Calculated properties

Formula & Symmetry & Functional & Absorption of a small sphere in water (400 to 700 nm) [μm²/μm³] & Absorption of a small sphere in water (700 to 1350 nm) [μm²/μm³] \\
\hline
BaMg$_2$InGa & I4mm & r2SCAN & 21 & 6.5 \\
Y$_4$Pd$_3$Al$_{16}$ & P4/mmm & r2SCAN & 11 & 3.9 \\
La$_3$MgO & Cmmm & r²SCAN+rVV10 & 28 & 4.9 \\
La$_4$Os$_6$O$_{19}$ & I23 & r2SCAN & 3.7 & 8.1 \\
Mg$_3$NiPt$_2$In$_3$ & P$\bar{6}$2m & r2SCAN & 19 & 3.4 \\
TiCu$_4$ZnAl$_2$ & P4/mmm & r2SCAN & 14 & 5.2 \\
CaNi$_6$Ge$_4$ & P$\bar{6}$m2 & r2SCAN & 18 & 6.0 \\
Sr$_2$ZrPd$_3$Sb$_4$ & P$\bar{4}$m2 & r2SCAN & 17 & 9.2 \\
TmPdAs & Pnma & r2SCAN & 10 & 2.6 \\
MgMn$_2$AlGe$_2$ & P4mm & r2SCAN & 12 & 4.9 \\
Hf4SiC2 & Cmcm & r2SCAN & 13 & 6.7 \\
GdPaMn$_4$Si$_4$ & P4/mmm & r2SCAN & 14 & 5.1 \\
Ta$_4$SiB & P4/mcc & r2SCAN & 11 & 4.4 \\
AgV$_2$Br$_6$ & P$\bar{3}$1m & r²SCAN+U+rVV10 & 2.1 & 1.8 \\
MgRh2Zn6 & C2/m & r2SCAN & 18 & 4.9 \\
TiTaF & Cm & r²SCAN+rVV10 & 16 & 6.9 \\
manganese & I$\bar{4}$3m & r2SCAN & 15 & 4.6 \\
ScPt$_2$Zn$_4$ & P4$_2$/mnm & r2SCAN & 18 & 4.8 \\
mercury selenide & P6$_3$/m & r²SCAN+rVV10 & 7.7 & 2.5 \\
BaLaAu$_4$ & I$\bar{4}$m2 & r2SCAN & 26 & 7.9 \\
CeFe2Ge2 & I4/mmm & r2SCAN & 18 & 5.1 \\
Mg5Ga5Al2 & C2/m & r2SCAN & 6.8 & 2.3 \\
NiZn$_7$ & Fm$\bar{3}$m & r2SCAN & 11 & 3.2 \\
BaGaAl3 & I4mm & r2SCAN & 10 & 4.7 \\